Computed values

formula  space group  theory  reflectivity at 450 nm [%]  reflectivity at 550 nm [%]  reflectivity at 633 nm [%]  reflectivity at 650 nm [%]
V4RuIr5  P4/mmm  r2SCAN  65  61  62  62
AsOY2  No. 166  r2SCAN  30  29  33  32
Cu2Zn15Zr2  No. 166  r2SCAN  48  49  53  54
ZrPt2  Pnma  r2SCAN  47  50  54  55